## LaCo2Zn5 (space group No. 71)
r²SCAN results
mean spins with what they induce (Co): 1.22 μB